Simulation summary

Compound & Symmetry & System & Theory & Remark & Result & experimental value \\
\hline
Al5AsSbP3 & Pm & - & PET-OMAD-S (machine-learned potential) & - & bulk modulus K 71 GPa & - \\
monoclinic ordered W$_{0.5}$Mo$_{0.5}$Te$_{2}$ & Pm & - & PBE+D3(BJ) & doubtful: the k-mesh, or the interpolation on it, may be too coarse & D(E) averaged from about 0.4 eV below to about 0.4 eV above E$_{F}$ 0.335 states/eV per atom & - \\
In2Cu & Fm-3m & - & PW91 & doubtful & D(E) averaged from about 0.4 eV below to about 0.4 eV above E$_{F}$ 0.342 states/eV per atom & - \\
rhombohedral ordered Ga$_{0.5}$Al$_{0.5}$Sb & R3m & (11$\bar{2}$0) surface, 4.4 Å thick & PBE+D3(BJ) & - & ionisation energy 4.87 eV & - \\
trigonal In$_{2}$NP & P3m1 & (11$\bar{2}$0) surface, 9.7 Å thick & HSE03 & - & calculated band gap 0.57 eV & - \\
Pt & - & - & RPBE & doubtful & D(E) averaged from about 0.4 eV below to about 0.4 eV above E$_{F}$ 1.502 states/eV per atom & - \\
trigonal In$_{2}$AlAs$_{3}$ & P3m1 & As-site Ge (site 5 of 6), 1 out of 24 & DFT (PBE) & doubtful: the moment doesn't fit the electron count, so bands are partly filled on this k-mesh & net spin magnetization integrated over the cell 0.680 μ_B; largest local magnetic moment (spin contribution) 0.095 μ_B & - \\
InGaSeTe & - & Pb substituting for Ga in a sheet, 1 in 9 & WC & doubtful & WF 4.69 eV & - \\
Cs2SnI6 & Fm-3m & (111) surface, 13.3 Å film & HSE03 & - & calculated band gap 0.89 eV & - \\
3R-InSe & - & ultrathin sheet, 3L & SevenNet-0+D3(BJ) (machine-learned potential) & - & cleavage energy E$_{cl}$ 0.29 J/m2 & - \\
monoclinic ordered Ge$_{0.375}$Si$_{0.625}$ & Cm & - & DFT (PBEsol) & - & calculated max. energy gap near E$_{F}$ 0.445 eV; calculated occupied-unoccupied gap 0.445 eV & - \\
orthorhombic NiPdSi & Amm2 & - & PET-OMat-S (machine-learned potential) & - & cell volume per atom 13.0 Å^3/atom & - \\
trigonal Cd$_{2}$HgSeTe$_{2}$ & P3m1 & neutral Se vacancy, supercell size: 24 atoms & HSEsol & - & calculated max. energy gap near E$_{F}$ 0.996 eV; calculated occupied-unoccupied gap 0.996 eV & - \\
ScInN2 & P-3m1 & Ge substituting for In (site 2 of 2), 1 in 9 & DFT (PBE) & - & substitution energy E$_{sub}$ 0.61 eV & - \\
rhombohedral Zr$_{2}$Ta$_{3}$ & R$\bar{3}$m & (0001) surface, 4.9 Å thick & RPBE & - & WF 3.01 eV & - \\
ordered Hf$_{0.5}$Zr$_{0.5}$Si & - & (010)-oriented film, thickness t ≈ 11 Å (ordered-cell indices), Ti substitution at the outermost Zr sites & r2SCAN meta-GGA & - & total magnetic moment per atom 0.19 μB per atom & - \\
trigonal GeSi$_{4}$C$_{4}$Sn & P3m1 & - & DFT (PBE) & - & D(E) averaged from about 0.4 eV below to about 0.4 eV above E$_{F}$ 0.144 states/eV per atom & - \\
tetragonal GeSi$_{2}$ & I$\bar{4}$m2 & (100) surface, 5.9 Å thick hydrogen-passivated film & DFT (PBE) & - & film thickness t between the outermost non-hydrogen atom centers 3.907 angstrom; smallest separation between two non-hydrogen atoms 2.359 angstrom & - \\
Sb$_{4}$S$_{3}$SeTe$_{2}$ & - & Sb-site Sn (site 3 of 4) in a sheet, 1 out of 16 & HSEsol & doubtful & ionisation energy 5.38 eV & - \\
luzonite Al$_{0.25}$Ga$_{0.75}$As & - & neutral Ga-on-Al antisite defect, 64-atom host supercell, chemical potentials taken from the elemental phases & PET-OMat-S (machine-learned potential) & - & ΔE$_{f}$ 0.29 eV & - \\
monoclinic AuIn$_{2}$Sb$_{2}$ & P2/c & - & PBE+D3(BJ) & doubtful: it includes the strain energy of another functional's geometry & formation energy from the elements -0.02 eV per atom & - \\
HfTiSi2O8 & Immm & - & DFT (PBE) & - & mass per unit volume 5.741 g/cm3; mean distance to the closest neighbouring atom 1.853 angstrom; unit-cell parameter a 5.772 angstrom; cell parameter along the b axis 6.337 angstrom; c-axis lattice parameter 6.492 angstrom; mean separation ⟨d⟩ between titanium and its 6 closest neighbors 1.978 angstrom & - \\
Nb4VSe8 & P63/mmc & neutral V-on-Nb antisite (site 2 of 2), 26-atom cell, from the pure elements & r2SCAN meta-GGA & doubtful: it includes the strain energy of another functional's geometry & ΔE$_{f}$ 0.67 eV & - \\
NiAs-type NiTe & - & (10$\bar{1}$0) surface, 3.4 Å thick & WC & - & WF 4.31 eV & - \\
B2 CoTi & Pm$\bar{3}$m & (110) surface, 12.7 Å thick & DFT (PBE) & - & mean distance to the closest neighbouring atom 2.517 angstrom; distance between the top and bottom atomic planes of the slab 10.65 angstrom; shortest interatomic distance d$_{min}$ 2.380 angstrom & - \\
PtNi3 & C2/m & (110) surface, 8.8 Å film & DFT (PBE) & - & WF 5.06 eV & - \\
monoclinic ordered Zr$_{0.5}$Ti$_{0.5}$O$_{2}$ & C2/m & (110) surface, 7.3 Å thick & rigid-ion Morse (force field) & - & surface energy per unit area 1.51 J/m2 & - \\
Janus SnSSe & P3m1 & sheet, 1 layer & r²SCAN+D3(BJ) & doubtful & ionisation energy 6.31 eV & - \\
α-quartz SiO2 & P3221 & Ge substituting for Si, 1 in 9 & vdW-DF-C09 & doubtful: it includes the strain energy of another functional's geometry & substitution energy E$_{sub}$ 3.71 eV & - \\
1T-PtSe$_{2}$ & - & - & DFT-LDA & - & D(E) averaged from about 0.4 eV below to about 0.4 eV above E$_{F}$ 0.276 states/eV per atom & - \\
cubic NbFeCoSi & F$\bar{4}$3m & (110) surface, 4.1 Å thick & DFT-LDA & - & WF 4.19 eV & - \\
wurtzite GaAs & - & (11$\bar{2}$0) surface, 12.0 Å thick & DFT (PBEsol) & - & surface energy per unit area 0.60 J/m2 & GaAs (F-43m): surface energy = 0.76 J/m² ((110) face, fracture surface energy) \\